Relaxed structures from a DFT study of CH3CHOH adsorbed on Pt(111)

They can include metastable forms and reference structures, such as a clean host or a free molecule. Learned potentials proposed many of the starting structures, and made any amorphous part.

A slab (C2H5OPt76), relaxed in rev-vdW-DF2 with the first 38 atoms held:
84
Lattice="12.1874 0 0 -6.0937 10.5546 0 0 0 25" pbc="T T F"
Pt 0 0 6
Pt 4.811 0.555 6
Pt 9.622 1.111 6
Pt 2.245 1.667 6
Pt 7.056 2.222 6
Pt -0.321 2.777 6
Pt 4.49 3.333 6
Pt 9.301 3.889 6
Pt 1.924 4.444 6
Pt 6.735 5 6
Pt -0.641 5.555 6
Pt 4.169 6.111 6
Pt -3.207 6.666 6
Pt 1.604 7.222 6
Pt 6.414 7.777 6
Pt -0.962 8.333 6
Pt 3.849 8.888 6
Pt -3.528 9.444 6
Pt 1.283 9.999 6
Pt 3.207 0.37 8.283
Pt 8.018 0.926 8.283
Pt 0.641 1.481 8.283
Pt 5.452 2.037 8.283
Pt 10.263 2.592 8.283
Pt 2.886 3.148 8.283
Pt 7.697 3.703 8.283
Pt 0.321 4.259 8.283
Pt 5.132 4.814 8.283
Pt -2.245 5.37 8.283
Pt 2.566 5.925 8.283
Pt 7.377 6.481 8.283
Pt 0 7.036 8.283
Pt 4.811 7.592 8.283
Pt -2.566 8.147 8.283
Pt 2.245 8.703 8.283
Pt -5.132 9.258 8.283
Pt -0.321 9.814 8.283
Pt 4.49 10.369 8.283
Pt 1.605 0.177 10.537
Pt 6.416 0.741 10.541
Pt 11.226 1.293 10.541
Pt 3.85 1.849 10.541
Pt 8.66 2.411 10.538
Pt 1.282 2.96 10.541
Pt 6.101 3.52 10.54
Pt -1.282 4.074 10.54
Pt 3.527 4.626 10.541
Pt 0.956 5.741 10.538
Pt 5.775 6.291 10.541
Pt 3.206 7.405 10.54
Pt 0.637 8.514 10.539
Pt 5.458 9.067 10.537
Pt -1.923 9.626 10.541
Pt 2.887 10.183 10.54
Pt 8.351 5.202 10.574
Pt -1.621 6.848 10.577
Pt -4.157 7.943 10.576
Pt 0.004 0.008 12.831
Pt 4.817 0.564 12.835
Pt 9.625 1.114 12.836
Pt 2.248 1.678 12.832
Pt 7.062 2.23 12.835
Pt -0.317 2.785 12.835
Pt 4.491 3.339 12.833
Pt 9.311 3.882 12.831
Pt 1.93 4.451 12.833
Pt 6.735 5.006 12.83
Pt -0.635 5.558 12.833
Pt 4.169 6.12 12.832
Pt 1.604 7.228 12.833
Pt 6.409 7.789 12.832
Pt -0.957 8.34 12.835
Pt 3.848 8.898 12.833
Pt -3.525 9.461 12.826
Pt 1.287 10.006 12.833
Pt -3.213 6.684 13.058
H 8.601 4.665 15.235
C -3.214 6.569 15.182
H -2.135 6.388 15.332
H -3.137 8.699 15.526
O 8.197 5.494 15.579
H 7.406 7.991 15.617
C -3.718 7.822 15.844
H -3.615 7.709 16.938

A slab (C2H5OPt76), relaxed in rev-vdW-DF2 with the first 38 atoms held:
84
Lattice="12.1874 0 0 -6.0937 10.5546 0 0 0 25" pbc="T T F"
Pt 0 0 6
Pt 4.811 0.555 6
Pt 9.622 1.111 6
Pt 2.245 1.667 6
Pt 7.056 2.222 6
Pt -0.321 2.777 6
Pt 4.49 3.333 6
Pt 9.301 3.889 6
Pt 1.924 4.444 6
Pt 6.735 5 6
Pt -0.641 5.555 6
Pt 4.169 6.111 6
Pt -3.207 6.666 6
Pt 1.604 7.222 6
Pt 6.414 7.777 6
Pt -0.962 8.333 6
Pt 3.849 8.888 6
Pt -3.528 9.444 6
Pt 1.283 9.999 6
Pt 3.207 0.37 8.283
Pt 8.018 0.926 8.283
Pt 0.641 1.481 8.283
Pt 5.452 2.037 8.283
Pt 10.263 2.592 8.283
Pt 2.886 3.148 8.283
Pt 7.697 3.703 8.283
Pt 0.321 4.259 8.283
Pt 5.132 4.814 8.283
Pt -2.245 5.37 8.283
Pt 2.566 5.925 8.283
Pt 7.377 6.481 8.283
Pt 0 7.036 8.283
Pt 4.811 7.592 8.283
Pt -2.566 8.147 8.283
Pt 2.245 8.703 8.283
Pt -5.132 9.258 8.283
Pt -0.321 9.814 8.283
Pt 4.49 10.369 8.283
Pt 1.608 0.181 10.542
Pt 6.427 0.74 10.537
Pt 11.231 1.294 10.543
Pt 3.855 1.849 10.541
Pt 1.281 2.961 10.543
Pt 6.104 3.515 10.542
Pt 3.535 4.625 10.54
Pt 0.966 5.735 10.536
Pt 5.787 6.287 10.539
Pt -1.6 6.849 10.54
Pt 3.216 7.402 10.54
Pt -4.162 7.953 10.539
Pt 0.648 8.516 10.542
Pt 5.459 9.066 10.541
Pt -1.918 9.627 10.541
Pt 2.893 10.183 10.535
Pt 8.677 2.425 10.575
Pt -1.295 4.07 10.569
Pt 8.359 5.167 10.576
Pt 0.016 0.003 12.834
Pt 4.825 0.559 12.833
Pt 9.631 1.101 12.83
Pt 2.266 1.669 12.834
Pt 7.068 2.22 12.827
Pt -0.3 2.785 12.835
Pt 4.507 3.34 12.834
Pt 1.944 4.452 12.832
Pt 6.752 5.007 12.837
Pt -0.616 5.573 12.821
Pt 4.186 6.118 12.833
Pt -3.192 6.675 12.836
Pt 1.624 7.229 12.833
Pt 6.432 7.78 12.834
Pt -0.946 8.34 12.835
Pt 3.865 8.889 12.835
Pt -3.513 9.45 12.834
Pt 1.298 10.003 12.835
Pt 9.322 3.892 13.053
C 9.558 3.861 15.151
H 10.369 2.107 15.401
H -2.316 4.893 15.363
O -1.544 3.046 15.476
H 7.947 2.459 15.575
H 7.466 4.176 15.599
C 8.275 3.475 15.85
H 8.446 3.505 16.941

A slab (C2H5OPt76), relaxed in rev-vdW-DF2 with the first 38 atoms held:
84
Lattice="12.1874 0 0 -6.0937 10.5546 0 0 0 25" pbc="T T F"
Pt 0 0 6
Pt 4.811 0.555 6
Pt 9.622 1.111 6
Pt 2.245 1.667 6
Pt 7.056 2.222 6
Pt -0.321 2.777 6
Pt 4.49 3.333 6
Pt 9.301 3.889 6
Pt 1.924 4.444 6
Pt 6.735 5 6
Pt -0.641 5.555 6
Pt 4.169 6.111 6
Pt -3.207 6.666 6
Pt 1.604 7.222 6
Pt 6.414 7.777 6
Pt -0.962 8.333 6
Pt 3.849 8.888 6
Pt -3.528 9.444 6
Pt 1.283 9.999 6
Pt 3.207 0.37 8.283
Pt 8.018 0.926 8.283
Pt 0.641 1.481 8.283
Pt 5.452 2.037 8.283
Pt 10.263 2.592 8.283
Pt 2.886 3.148 8.283
Pt 7.697 3.703 8.283
Pt 0.321 4.259 8.283
Pt 5.132 4.814 8.283
Pt -2.245 5.37 8.283
Pt 2.566 5.925 8.283
Pt 7.377 6.481 8.283
Pt 0 7.036 8.283
Pt 4.811 7.592 8.283
Pt -2.566 8.147 8.283
Pt 2.245 8.703 8.283
Pt -5.132 9.258 8.283
Pt -0.321 9.814 8.283
Pt 4.49 10.369 8.283
Pt 1.607 0.181 10.541
Pt 6.42 0.737 10.541
Pt 3.847 1.85 10.537
Pt 8.667 2.404 10.541
Pt 6.099 3.513 10.54
Pt 3.528 4.623 10.537
Pt 8.35 5.176 10.538
Pt 0.964 5.737 10.541
Pt 5.778 6.291 10.539
Pt -1.597 6.84 10.538
Pt 3.213 7.405 10.542
Pt -4.164 7.955 10.542
Pt 0.647 8.515 10.541
Pt 5.458 9.075 10.54
Pt -1.92 9.624 10.541
Pt 2.898 10.184 10.538
Pt 11.239 1.313 10.574
Pt 1.267 2.957 10.576
Pt -1.265 4.054 10.576
Pt 4.826 0.558 12.832
Pt 9.622 1.11 12.832
Pt 2.267 1.666 12.831
Pt 7.068 2.227 12.835
Pt 4.504 3.336 12.832
Pt 9.308 3.892 12.833
Pt 1.943 4.454 12.825
Pt 6.744 5.005 12.832
Pt -0.631 5.561 12.837
Pt 4.185 6.117 12.833
Pt -3.193 6.666 12.833
Pt 1.616 7.226 12.835
Pt 6.428 7.776 12.834
Pt -0.95 8.336 12.833
Pt 3.859 8.894 12.836
Pt -3.514 9.444 12.832
Pt 1.292 10.002 12.834
Pt -6.079 10.553 12.831
Pt -0.296 2.782 13.059
H 10.692 1.117 15.239
C -0.377 2.703 15.183
H -1.254 3.358 15.334
H 1.11 4.231 15.526
O -0.616 1.399 15.58
H 1.735 2.553 15.616
C 0.878 3.205 15.844
H 0.724 3.201 16.938

A slab (C2H5OPt76), relaxed in rev-vdW-DF2 with the first 38 atoms held:
84
Lattice="12.1874 0 0 -6.0937 10.5546 0 0 0 25" pbc="T T F"
Pt 0 0 6
Pt 4.811 0.555 6
Pt 9.622 1.111 6
Pt 2.245 1.667 6
Pt 7.056 2.222 6
Pt -0.321 2.777 6
Pt 4.49 3.333 6
Pt 9.301 3.889 6
Pt 1.924 4.444 6
Pt 6.735 5 6
Pt -0.641 5.555 6
Pt 4.169 6.111 6
Pt -3.207 6.666 6
Pt 1.604 7.222 6
Pt 6.414 7.777 6
Pt -0.962 8.333 6
Pt 3.849 8.888 6
Pt -3.528 9.444 6
Pt 1.283 9.999 6
Pt 3.207 0.37 8.283
Pt 8.018 0.926 8.283
Pt 0.641 1.481 8.283
Pt 5.452 2.037 8.283
Pt 10.263 2.592 8.283
Pt 2.886 3.148 8.283
Pt 7.697 3.703 8.283
Pt 0.321 4.259 8.283
Pt 5.132 4.814 8.283
Pt -2.245 5.37 8.283
Pt 2.566 5.925 8.283
Pt 7.377 6.481 8.283
Pt 0 7.036 8.283
Pt 4.811 7.592 8.283
Pt -2.566 8.147 8.283
Pt 2.245 8.703 8.283
Pt -5.132 9.258 8.283
Pt -0.321 9.814 8.283
Pt 4.49 10.369 8.283
Pt 1.612 0.185 10.543
Pt 11.23 1.296 10.541
Pt 8.658 2.404 10.544
Pt 1.294 2.958 10.539
Pt 6.1 3.516 10.543
Pt -1.277 4.072 10.539
Pt 3.533 4.625 10.534
Pt 8.346 5.187 10.541
Pt 0.968 5.738 10.542
Pt 5.779 6.298 10.54
Pt -1.597 6.856 10.538
Pt 3.212 7.407 10.541
Pt -4.156 7.968 10.54
Pt 0.647 8.517 10.538
Pt 5.458 9.074 10.542
Pt 2.888 10.187 10.537
Pt 6.4 0.737 10.573
Pt 3.865 1.837 10.574
Pt -1.908 9.649 10.575
Pt 0.016 0.013 12.836
Pt 9.638 1.118 12.836
Pt 2.252 1.68 12.836
Pt 7.072 2.235 12.835
Pt -0.311 2.79 12.834
Pt 4.496 3.359 12.823
Pt 9.319 3.904 12.834
Pt 1.937 4.455 12.833
Pt 6.751 5.015 12.832
Pt -0.627 5.562 12.835
Pt 4.183 6.124 12.833
Pt -3.193 6.68 12.835
Pt 1.619 7.229 12.835
Pt 6.428 7.79 12.833
Pt -0.944 8.336 12.826
Pt 3.869 8.897 12.835
Pt -3.513 9.454 12.835
Pt 1.31 9.995 12.829
Pt 4.825 0.572 13.049
C 4.97 0.764 15.147
H 6.895 0.6 15.397
H 4.228 1.548 15.357
O 6.215 1.305 15.47
H -0.701 9.228 15.579
H -2.432 9.657 15.597
C -1.424 10.015 15.849
H -1.368 10.183 16.94

A slab (C2H5OPt76), relaxed in rev-vdW-DF2 with the first 38 atoms held:
84
Lattice="12.1874 0 0 -6.0937 10.5546 0 0 0 25" pbc="T T F"
Pt 0 0 6
Pt 4.811 0.555 6
Pt 9.622 1.111 6
Pt 2.245 1.667 6
Pt 7.056 2.222 6
Pt -0.321 2.777 6
Pt 4.49 3.333 6
Pt 9.301 3.889 6
Pt 1.924 4.444 6
Pt 6.735 5 6
Pt -0.641 5.555 6
Pt 4.169 6.111 6
Pt -3.207 6.666 6
Pt 1.604 7.222 6
Pt 6.414 7.777 6
Pt -0.962 8.333 6
Pt 3.849 8.888 6
Pt -3.528 9.444 6
Pt 1.283 9.999 6
Pt 3.207 0.37 8.283
Pt 8.018 0.926 8.283
Pt 0.641 1.481 8.283
Pt 5.452 2.037 8.283
Pt 10.263 2.592 8.283
Pt 2.886 3.148 8.283
Pt 7.697 3.703 8.283
Pt 0.321 4.259 8.283
Pt 5.132 4.814 8.283
Pt -2.245 5.37 8.283
Pt 2.566 5.925 8.283
Pt 7.377 6.481 8.283
Pt 0 7.036 8.283
Pt 4.811 7.592 8.283
Pt -2.566 8.147 8.283
Pt 2.245 8.703 8.283
Pt -5.132 9.258 8.283
Pt -0.321 9.814 8.283
Pt 4.49 10.369 8.283
Pt 1.611 0.18 10.54
Pt 6.421 0.732 10.537
Pt 11.233 1.294 10.542
Pt 3.855 1.845 10.54
Pt 8.667 2.406 10.541
Pt 1.29 2.962 10.535
Pt 6.099 3.515 10.541
Pt -1.27 4.075 10.539
Pt 3.534 4.629 10.542
Pt 8.345 5.183 10.541
Pt 5.77 6.295 10.543
Pt -1.594 6.847 10.543
Pt -4.163 7.957 10.541
Pt 5.456 9.068 10.537
Pt -1.91 9.618 10.54
Pt 2.892 10.183 10.538
Pt 0.976 5.755 10.572
Pt 3.193 7.405 10.574
Pt 0.661 8.498 10.578
Pt 0.019 0.008 12.836
Pt 4.828 0.558 12.832
Pt 9.639 1.12 12.837
Pt 2.26 1.668 12.834
Pt 7.071 2.23 12.834
Pt -0.307 2.784 12.834
Pt 4.505 3.334 12.831
Pt 9.316 3.894 12.833
Pt 1.936 4.436 12.823
Pt 6.756 5.003 12.834
Pt -0.63 5.557 12.835
Pt 4.188 6.115 12.835
Pt -3.192 6.673 12.836
Pt 6.432 7.786 12.835
Pt -0.949 8.338 12.837
Pt 3.873 8.91 12.828
Pt -3.514 9.451 12.834
Pt 1.301 10.013 12.826
Pt 1.62 7.222 13.05
C 1.801 7.084 15.151
H 1.252 6.155 15.366
H 3.64 7.676 15.399
O 3.135 6.837 15.476
H 0.154 8.414 15.591
H 1.745 9.22 15.566
C 1.217 8.293 15.843
H 1.308 8.151 16.935
